Compound, Space group, Case, Method, Remark, Formation energy of a close antisite pair [eV]
cobalt monoboride, Pnma, "one boron and one cobalt atom with their lattice sites swapped, charge: 0", DFT-r2SCAN, -, 5.18
Y4Cu7O16, P-1, "Cu and Y on each other's sites, charge: 0", DFT-r2SCAN, "ends as another defect, in which an exchanged atom lies far from the site that it was given", 0.64
Fe2O2(TeO3), P21/c, "Fe and Te on each other's sites, charge: 0", r²SCAN+U, -, 2.72
CuNb13O33, C2/m, "one copper and one niobium atom with their lattice sites swapped, charge: 0", DFT-r2SCAN, "ends as another defect, in which an exchanged atom lies far from the site that it was given", 3.77
Ag4CdGe2S7, Cc, "one silver and one cadmium atom with their lattice sites swapped, charge: 0", DFT-r2SCAN, -, 0.01
Sc9Mg3O2, P-3m1, "one magnesium and one scandium atom with their lattice sites swapped, charge: 0", DFT-r2SCAN, -, 0.74
cinnabar (mercuric sulfide), P3_221, "one mercury and one sulfur atom with their lattice sites swapped, charge: 0", r²SCAN+rVV10, -, 2.39
Ca2Hf7O16, R-3, "Ca and Hf on each other's sites, charge: 0", DFT-r2SCAN, -, 1.73